Simulation summary

amorphous InGaZnO4 of low density (4.75 g/cm³), In atom (bonded to 5 O at 2.11 to 2.24 Å), defect-free, quenched sample 8; r2SCAN (remark: such values missed their lab check, which had only other elements; a learned potential made the glass); QCC C_Q for In-115 206 MHz; EFG asymmetry parameter η 0.44